Relaxed structures from a DFT study of these cases:
- an O vacancy with 2 La in place of 2 Hf beside it near the interface of amorphous HfO2 on monolayer MoS2
- an O vacancy near the interface of amorphous HfO2 on monolayer MoS2

They can include metastable forms and reference structures, such as a clean host or a free molecule. Learned potentials proposed many of the starting structures, and made any amorphous part.

A periodic cell (H8Hf46Mo16O96S32), relaxed in r2SCAN+rVV10:
198
Lattice="12.6898 0 0 0 10.9897 0 0 0 19.6023" pbc="T T T"
S 7.692 1.362 1.526
S 6.105 4.104 1.544
S 9.308 4.09 1.535
S 12.489 4.093 1.546
S 1.381 6.849 1.541
S 10.895 6.838 1.501
S 7.694 6.853 1.518
S 9.303 9.629 1.529
S 12.498 9.612 1.509
S 1.374 1.36 1.561
S 4.521 1.366 1.565
S 10.897 1.368 1.554
S 2.947 4.102 1.587
S 4.513 6.871 1.579
S 2.967 9.617 1.552
S 6.11 9.616 1.567
Mo 10.905 8.679 3.047
Mo 2.946 0.446 3.13
Mo 12.474 0.431 3.103
Mo 6.119 0.451 3.114
Mo 9.287 0.456 3.086
Mo 1.364 3.184 3.135
Mo 4.539 3.192 3.129
Mo 7.707 3.195 3.084
Mo 10.892 3.199 3.11
Mo 2.951 5.939 3.129
Mo 6.123 5.942 3.096
Mo 9.293 5.94 3.063
Mo 12.477 5.936 3.086
Mo 1.375 8.682 3.088
Mo 4.539 8.695 3.126
Mo 7.707 8.684 3.078
S 9.29 4.124 4.644
S 7.721 6.86 4.634
S 10.869 6.855 4.606
S 9.314 9.576 4.589
S 12.475 9.572 4.622
S 1.34 1.339 4.674
S 4.538 1.359 4.687
S 7.707 1.373 4.655
S 10.861 1.352 4.656
S 2.961 4.109 4.697
S 6.141 4.118 4.658
S 12.465 4.128 4.668
S 1.36 6.858 4.665
S 4.552 6.855 4.675
S 2.942 9.593 4.676
S 6.143 9.602 4.674
H 9.015 10.073 6.7
H 11.23 7.404 7.011
O 2.476 2.004 7.239
H 9.005 3.37 7.169
O 12.049 2.54 7.349
O 11.88 10.627 7.28
H 6.277 5.394 7.436
O 12.115 7.48 7.388
O 9.131 10.757 7.37
Hf 10.709 1.16 7.565
O 1.573 4.728 7.623
O 6.691 6.266 7.559
O 3.622 6.587 7.637
O 5.31 3.839 7.797
O 4.29 9.759 7.832
O 8.932 2.774 7.935
O 1.886 9.744 7.978
Hf 3.082 0.481 8.333
O 5.152 1.053 8.273
Hf 3.577 4.693 8.279
Hf 1.024 2.818 8.356
O 10.998 4.95 8.359
Hf 12.64 9.255 8.424
O 7.548 8.937 8.492
Hf 0.083 5.784 8.581
Hf 3.236 8.185 8.649
Hf 6.573 2.553 8.67
Hf 5.962 10.172 8.861
O 1.279 7.475 9.073
O 7.482 0.637 9.262
O 1.021 1.074 9.31
Hf 7.184 7.002 9.273
O 9.096 6.395 9.439
O 10.688 8.811 9.426
Hf 9.082 10.023 9.422
O 10.454 0.678 9.461
O 2.961 3.162 9.591
O 7.455 4.369 9.571
Hf 9.589 4.362 9.626
O 5.279 8.048 9.587
O 0.572 4.222 9.918
O 3.685 5.519 10.164
O 3.15 0.142 10.336
O 0.425 9.666 10.376
O 5.93 2.503 10.534
O 12.174 6.509 10.459
O 11.107 3.154 10.595
O 3.04 8.254 10.78
O 5.773 10.536 10.794
O 8.425 8.503 10.866
O 8.542 2.617 11.025
Hf 10.197 7.316 10.957
O 6.484 6.19 11.109
Hf 1.148 0.484 11.206
Hf 0.862 7.896 11.193
Hf 10.295 1.532 11.339
Hf 4.601 6.931 11.316
O 8.86 10.896 11.331
Hf 7.087 1.029 11.442
O 10.24 5.302 11.397
Hf 2.92 3.962 11.451
Hf 6.829 4.127 11.569
Hf 12.184 4.638 11.651
Hf 4.02 10.151 11.873
O 1.497 5.404 11.976
O 1.774 2.267 12.104
O 11.626 8.228 12.145
O 12.033 0.724 12.219
O 4.865 4.226 12.288
O 5.224 8.566 12.501
O 2.057 10.21 12.507
Hf 8.25 9.265 12.779
O 8.185 4.647 13.046
O 9.27 7.36 13.005
O 4.526 0.588 13.067
O 6.844 2.402 13.054
O 1.497 7.853 13.052
O 3.746 6.52 13.159
O 7.124 10.848 13.199
O 9.798 1.66 13.319
O 12.299 3.545 13.383
O 9.946 9.8 13.54
O 2.773 3.993 13.693
O 12.187 6.118 13.662
Hf 1.781 6.041 14.005
Hf 11.053 7.908 14.078
Hf 11.173 0.323 14.159
Hf 1.317 2.562 14.155
O 6.016 5.925 14.207
Hf 8.529 2.987 14.298
Hf 8.051 6.256 14.407
Hf 5.023 7.721 14.352
O 7.183 8.288 14.411
Hf 1.598 9.421 14.401
Hf 5.89 0.857 14.466
Hf 4.633 4.438 14.455
O 12.248 9.554 14.573
O 1.704 0.508 14.684
O 3.553 9.071 14.854
O 4.782 2.475 15.147
O 9.993 6.139 15.148
Hf 11.563 4.749 15.185
O 0.933 4.532 15.337
O 12.44 1.728 15.365
O 1.367 7.502 15.397
O 10.181 3.24 15.479
O 7.808 4.499 15.526
O 3.432 5.794 15.491
O 7.519 1.76 15.554
O 5.706 10.272 15.685
O 10.177 0.506 15.832
O 9.915 8.684 15.895
O 2.26 2.564 16.123
O 11.985 6.529 16.415
O 5.244 7.77 16.381
O 7.848 6.9 16.489
O 5.285 4.475 16.615
Hf 7.083 8.865 16.605
Hf 1.275 0.689 16.733
O 1.638 9.646 16.662
Hf 3.895 9.484 16.864
Hf 11.22 2.062 17.055
Hf 4.229 2.433 17.111
Hf 10.166 7.082 17.121
O 11.828 4.063 17.175
O 8.074 10.501 17.186
O 3.339 0.501 17.312
Hf 1.221 3.957 17.307
Hf 7.197 5.041 17.343
Hf 0.82 7.703 17.261
O 12.069 0.093 17.427
Hf 10.255 10.155 17.375
Hf 7.743 1.527 17.523
Hf 3.802 5.962 17.46
O 3.064 7.887 17.819
O 5.796 1.543 17.934
O 1.62 5.897 17.863
O 0.54 2.186 18.028
O 11.598 8.435 17.95
O 3.245 3.972 18.066
O 9.743 1.25 18.214
O 7.824 3.41 18.163
O 9.171 5.626 18.239
O 5.651 9.407 18.159
O 8.94 8.474 18.265
O 5.671 6.069 18.529
H 5.846 10.275 18.545
H 9.549 4.833 18.636
H 5.834 6.881 19.026
H 8.812 8.299 19.203
